Computed values

At the PET-OMAD-S (machine-learned potential) level, AlIn₃Sc₂N₆ in No. 65 shows a shear modulus (VRH average) of 108.1 GPa, a Hill-averaged Young's modulus of 271.7 GPa, a ν (Hill average) of 0.256, a polycrystalline longitudinal sound velocity of 7.084 km/s, a polycrystalline shear wave velocity of 4.055 km/s and a Debye characteristic temperature from elastic data of 594.7 K. At the MACE-MPA-0 (machine-learned potential) level, In₅N₂PSb₂ in No. 44 shows a shear modulus (VRH average) of 20.13 GPa, a Hill-averaged Young's modulus of 54.07 GPa, a largest normal-mode wavenumber at the simulation cell's Brillouin-zone center of 436.8 1/cm, a ν (Hill average) of 0.343, an estimated Vickers hardness (empirical correlation) of 3.040 GPa and a polycrystalline longitudinal sound velocity of 3.759 km/s. At the PBEsol level, Al₄In₂AsPSb₄ in No. 8 shows a shear modulus (VRH average) of 26.78 GPa, a Hill-averaged Young's modulus of 68.97 GPa, a largest normal-mode wavenumber at the simulation cell's Brillouin-zone center of 331.6 1/cm, a formation energy referenced to the P3m1 phases of InAl₂PSb₂ and InAl₂AsSb₂ of -0.379 meV/atom, a ν (Hill average) of 0.288 and an estimated Vickers hardness (empirical correlation) of 4.044 GPa. At the rVV10 level, W₄Se₅STe₂ in No. 8 shows a shear modulus (VRH average) of 31.96 GPa, a Hill-averaged Young's modulus of 78.39 GPa, a largest normal-mode wavenumber at the simulation cell's Brillouin-zone center of 363.9 1/cm, a formation energy referenced to the Imm2 phases of W₂S₃Te and W₂Se₃Te of 4.641 meV/atom and a ν (Hill average) of 0.227. According to HSEsol, MnFeNb₂ in No. 225 (remark: doubtful) has a shear modulus (VRH average) of 55.35 GPa, a Hill-averaged Young's modulus of 144.6 GPa, a stiffness matrix element C11 of 199.6 GPa, a stiffness matrix element C12 of 86.32 GPa, a stiffness matrix element C44 of 54.51 GPa and a ν (Hill average) of 0.306. At the PET-OMat-S (machine-learned potential) level, ZnAuSr₂ in No. 160 shows a shear modulus (VRH average) of 9.16 GPa, a Hill-averaged Young's modulus of 23.73 GPa, a stiffness matrix element C11 of 51.00 GPa, a stiffness matrix element C12 of 25.00 GPa, a stiffness matrix element C13 of 9.06 GPa and a stiffness matrix element C33 of 17.83 GPa. According to HSE06, Co₃VTe₄ in No. 215 has a shear modulus (VRH average) of 14.98 GPa, a Hill-averaged Young's modulus of 40.54 GPa, a stiffness matrix element C11 of 67.31 GPa, a stiffness matrix element C12 of 35.16 GPa, a stiffness matrix element C44 of 14.30 GPa and a ν (Hill average) of 0.353. At the r2SCAN level, KTaF6 in R-3 shows a shear modulus (VRH average) of 5.38 GPa, a Hill-averaged Young's modulus of 14.47 GPa, a stiffness matrix element C11 of 23.51 GPa, a stiffness matrix element C12 of 8.26 GPa and a stiffness matrix element C13 of 14.82 GPa. At the SevenNet-0 (machine-learned potential) level, LaSrSbS in No. 160 shows a shear modulus (VRH average) of 19.69 GPa, a Hill-averaged Young's modulus of 51.86 GPa, a stiffness matrix element C11 of 68.68 GPa, a stiffness matrix element C12 of 33.58 GPa, a stiffness matrix element C13 of 36.86 GPa and a stiffness matrix element C33 of 74.43 GPa. At the LC-ωPBE level, Sr2ZrPdO6 in Fm-3m shows a shear modulus (VRH average) of 108.6 GPa, a Hill-averaged Young's modulus of 274.0 GPa, a stiffness matrix element C11 of 397.0 GPa, a stiffness matrix element C12 of 89.07 GPa, a stiffness matrix element C44 of 85.69 GPa and a largest normal-mode wavenumber at the simulation cell's Brillouin-zone center of 879.9 1/cm. According to PET-OMat-S (machine-learned potential), NaLi2AgSr2S4 in Cm has a shear modulus (VRH average) of 22.88 GPa, a Hill-averaged Young's modulus of 58.27 GPa, a largest normal-mode wavenumber at the simulation cell's Brillouin-zone center of 320.1 1/cm, a formation energy referenced to the Cm phases of NaLi₃Sr₂S₄ and NaAg₃Sr₂S₄ of 0.331 meV/atom, a ν (Hill average) of 0.273 and a polycrystalline longitudinal sound velocity of 4.700 km/s. At the MACE-MPA-0 (machine-learned potential) level, AlGaLa in No. 12 shows a shear modulus (VRH average) of 31.19 GPa, a Hill-averaged Young's modulus of 79.46 GPa, a ν (Hill average) of 0.274, a polycrystalline longitudinal sound velocity of 4.250 km/s, a polycrystalline shear wave velocity of 2.373 km/s and a Debye characteristic temperature from elastic data of 274.4 K. According to SG4, barium thioaluminate (BaAl₂S₄) in No. 97 has a shear modulus (VRH average) of 20.90 GPa, a Hill-averaged Young's modulus of 52.41 GPa, a stiffness matrix element C11 of 57.38 GPa, a stiffness matrix element C12 of 17.69 GPa and a stiffness matrix element C13 of 18.31 GPa. According to PET-OMAD-S (machine-learned potential), CuZnYSi₂ in No. 119 has a shear modulus (VRH average) of 51.31 GPa, a Hill-averaged Young's modulus of 132.1 GPa, a stiffness matrix element C11 of 179.9 GPa, a stiffness matrix element C12 of 50.09 GPa, a stiffness matrix element C13 of 73.74 GPa and a stiffness matrix element C33 of 176.0 GPa. According to PBEsol, SnCdCuAgSeS₃ in No. 1 has a shear modulus (VRH average) of 19.48 GPa, a Hill-averaged Young's modulus of 53.14 GPa, a largest normal-mode wavenumber at the simulation cell's Brillouin-zone center of 310.4 1/cm, a formation energy referenced to the I-4 phases of AgCuCdSnSe₄ and AgCuCdSnS₄ of 1.560 meV/atom, a ν (Hill average) of 0.364 and a polycrystalline longitudinal sound velocity of 4.170 km/s. At the PBEsol level, Mo₃Ge₄Si₂ in No. 21 shows a shear modulus (VRH average) of 129.2 GPa, a Hill-averaged Young's modulus of 316.9 GPa, a ν (Hill average) of 0.226, a polycrystalline longitudinal sound velocity of 6.677 km/s, a polycrystalline shear wave velocity of 3.972 km/s and a Debye characteristic temperature from elastic data of 539.5 K.